{"formula": "trigonal TiNbGeC", "sg": "P-3m1", "xc": "HSE06", "formation energy per atom [eV/atom]": -0.8}
{"formula": "rhombohedral RbBrF2", "sg": "R-3m", "case": "-2.25% equibiaxial strain in (0001)", "xc": "vdW-DF3-opt1", "V/N [Å³ per atom]": 26}
{"formula": "cubic Mg6SnO8", "sg": "Fm-3m", "xc": "r²SCAN", "lowest zone-centre optic mode frequency (negative when imaginary) [cm-1]": 178.8, "ε∞ (isotropic average)": 3.076, "polarization-averaged long-wavelength refractive index": 1.754, "refractive index difference ne − no": 0.000}
{"formula": "rhombohedral CdB2GeO6", "sg": "R-3", "case": "at the lattice parameters of MgB2GeO6", "xc": "GW (G0W0 from r²SCAN)", "calculated electronic band gap [eV]": 7.2}